Computed values

HSE run on tetragonal Na2ZnSnS4 finished: calculated minimum direct energy gap = 3.10 eV; vs expt.: band gap = 3.1 eV (tetragonal)